Simulation summary

r²SCAN+rVV10 gives RbSc3Te5 [C2/m] a shear modulus of 20 GPa and a Young's modulus of 49 GPa.